Simulation summary

the gas-phase reaction tmeda → CH3N(CH3)CH2CH2 + N(CH3)2 (tmeda: tetramethylethylenediamine) was studied in a collision-limit estimate on r2SCAN-D4//PBE0-D3(BJ) with Lindemann falloff (remark: not checked against measurements), where its log10 of the upper limit to the rate constant in s⁻¹ at 300 °C in 100 Pa of N2 equals -4.2. Al (aluminum) (Fm-3m) (compressive loading in the [100] direction, uniaxial stress state) was studied in r2SCAN, where its lateral strain normal to both the load axis and [010] at 11.2% axial compression equals 5.0 %, its lateral strain normal to both the load axis and [010] at 12% axial compression equals 5.6 %, its lateral strain normal to both the load axis and [010] at 12.5% axial compression equals 5.9 %, its lateral strain normal to both the load axis and [010] at 13% axial compression equals 6.4 % and its lateral strain normal to both the load axis and [010] at 14% axial compression equals 7.2 %. the gas-phase dissociation MoO2Cl(NEt2)⁻ → MoOCl(NEt2) + O⁻ was studied in ωB97M-V//ωB97X-D3(BJ) (remark: not checked against measurements; a ground state's spin is unsure), where its dissociation energy D_0 equals 6.59 eV. Within r2SCAN, Va_O–Va_O in monoclinic hafnium oxide (P2_1/c) (net charge 0, at the O lattice position having 4 Hf atoms 2.14 to 2.25 Å away) (remark: such values missed their lab check, which had only other elements; the frozen core may make Hf's shifts 10 to 20% too large) is found to have an initial-state chemical shift of the Hf 4f binding energy with respect to the defect-free host, averaged over 2 atoms located 1.7 Å from the center of the defect of -0.41 eV, an initial-state chemical shift of the Hf 4f binding energy with respect to the defect-free host, averaged over 2 atoms located 2.9 Å from the center of the defect of -0.31 eV and an initial-state chemical shift of the Hf 4f binding energy with respect to the defect-free host, averaged over 2 atoms located 3.3 Å from the center of the defect of -0.10 eV. Within ωB97X-D3(BJ), gaseous SiF(NCO)⁻ (doublet, anion of: fluoro(isocyanato)silicon) is found to have a vibrational zero-point energy of 0.410 eV, a lowest vibrational frequency in the harmonic approximation of 67 cm⁻¹ and a largest harmonic wavenumber of 2335 cm⁻¹. Within LAK on r2SCAN geometries, an O atom (bonded to 2 In, 1 Ga and 1 Zn; 2.80 Å from the defect) at an O vacancy (charge +2; the missing O was bonded to 3 In and 1 Zn; nearest metals Zn at 2.1 Å, In at 2.4 Å, In at 2.7 Å, In at 2.8 Å and Ga at 3.2 Å) in amorphous oxide with a metal composition of In:Ga:Zn = 4:1:1 (remark: such values missed their lab check; a learned potential made the glass; includes a lasting rearrangement of the glass; the sign means little, as η is near 1) is found to have a ¹⁷O NMR quadrupolar coupling parameter C_Q of 2.05 MHz. CH2NH2(ads) → CHNH2(ads) + H(ads) on Al-terminated RuAl(100) was studied in r2SCAN+rVV10//rev-vdW-DF2 (remark: not checked against measurements), where its energy change of the surface reaction, each species adsorbed on its own equals 1.22 eV. Within LAK + Boltzmann transport with a constant mean free path, L12 NaPb3 (cell and coordinates from the r²SCAN meta-GGA) (remark: not checked against measurements) is found to have a transverse Lorentz-force magnetoresistance Δρ/ρ (mean over three axes, B × MFP = 100 T nm) of 2.2 %, a transverse Lorentz-force magnetoresistance Δρ/ρ (mean over three axes, B × MFP = 1000 T nm) of 42 %, a longitudinal orbital magnetoresistance Δρ/ρ at Bℓ = 100 T nm, averaged over three axes of 1.0 % and a longitudinal orbital magnetoresistance Δρ/ρ at Bℓ = 1000 T nm, averaged over three axes of 19 %. Within HSE06, Mg-Nb co-doped wurtzite GaN with 8.33% Mg and 4.17% Nb on the cation sites (no applied stress, one SQS realization with cell contents Ga42Mg4Nb2N48, uniformly poled (one domain)) (remark: the same calculation in r2SCAN+rVV10 missed its lab check) is found to have a piezoelectric modulus d33 of 3.5 pm/V, a piezoelectric modulus d31 of -1.6 pm/V, a piezoelectric modulus d15 of -3.0 pm/V and an effective thin-film piezoelectric constant d33,f, clamped in plane, along c of 2.57 pm/V. O2 dissociation (O2* → 2 O*) on Ru(0001) with 1.3 preadsorbed Cp ligands per nm² (1.59 nm² of surface per periodic cell) was studied in r2SCAN+rVV10//rev-vdW-DF2 (remark: the same calculation in rev-vdW-DF2 missed its lab check on clean surfaces' barriers), where its reverse activation barrier from the separately adsorbed products equals 4.02 eV. Within PW6B95-D3(BJ)//ωB97X-D3(BJ), the exchange reaction TaF5(g) + Al(C2H5)3(g) → Ta(C2H5)F4(g) + Al(C2H5)2F(g) (remark: not checked against measurements) is found to have an enthalpy of reaction at 298 K of -46.9 kJ mol⁻¹. Within r2SCAN, polar o-HfO2 co-doped on the cation sublattice with Lu (6.25%) and Nb (6.25%) (no applied stress, random alloy modelled by one Hf28Lu2Nb2O64 SQS, single-domain, axis convention: 1 the longest axis, 3 parallel to P on the fluorite-referenced branch) (remark: not checked against measurements) is found to have a stiffness coefficient C11 of 368 GPa, a stiffness coefficient C22 of 406 GPa, a stiffness coefficient C33 of 399 GPa, a stiffness coefficient C23 of 130 GPa, a stiffness coefficient C13 of 106 GPa and a stiffness coefficient C12 of 139 GPa. Within PBEsol, the step edge parallel to [001] between (110) terraces of WSi2 (tungsten disilicide) (C11b structure, unreconstructed, one layer high, from the vicinal (310) surface with terraces 4.5 Å wide, for the W atom with 8 neighbours within 3.13 Å) is found to have a displacement Δz from the ideal bulk site along the outward normal of the vicinal surface of -0.11 Å, an average bond length change relative to bulk of -1.5 % and a centre of gravity of the occupied d states referenced to the Fermi energy of -2.48 eV. the 10-cation-layer free-standing (001) slab of α-PbO2-structured GeO2 (Pbcn) (Miller indices referred to a 4.3 × 5.3 × 4.8 Å cell, clean surface) was studied in r2SCAN on r2SCAN+rVV10 geometries (remark: not checked against measurements), where its E_surf (mean of both faces) equals 1.57 J/m², its energy above the bulk P42/mnm rutile phase equals 333.6 meV per cation, its ΔE_bulk of the parent crystal vs. rutile (P42/mnm) equals 108.8 meV per cation and its vacuum-level difference ΔE_vac between the two sides (absolute value) equals 0.00 eV. Within transition-state theory on HSE06-D3(BJ)//r2SCAN+rVV10, the reaction [C8H17O3P]H* + RuO4 → [C8H17O3P]ORuO2(OH)* at a full inhibitor layer of octylphosphonic acid (bound by OctPO3H2 + OH* → PC8H18O3* + H2O; 4.1 per nm²), less one molecule per cell, on a-SiO2 slab with 4.1 surface OH per nm² (1.45 nm² slab cell, gas phase at 10 Pa) (remark: not checked against measurements; an unconfirmed saddle; one patch of a glass that a learned potential made; the reference layer relaxed to a lower form; the slab has a lower form; with estimated vibrations) is found to have an Arrhenius activation energy E_a with the adsorbed state as initial state, T = 250 °C of 1.15 eV, a log10 of the forward rate constant from the adsorbed state (s⁻¹) at 250 °C of 0.9, a log10 of the back-reaction rate constant in s⁻¹ at 250 °C of -10.4 and a log10 of the reactive sticking probability at 250 °C of -10.0. Within HISS, Cl on O's site in amorphous In-Ga-Zn oxide (In:Ga:Zn = 1:3:6) (at an O site originally bonded to Zn at 1.93 Å, Zn at 1.98 Å, Zn at 2.00 Å, Zn at 2.11 Å) (remark: a learned potential made the glass; not checked against measurements; one site in one model) is found to have an energy change on filling the oxygen vacancy from ½Cl2 (charge 0 before and +1 after, Fermi level at the conduction band edge, negative if favourable) of -2.40 eV and an energy change on filling the oxygen vacancy from ½Cl2 (charge +2 before and +1 after, Fermi level at the conduction band edge, negative if favourable) of -4.19 eV.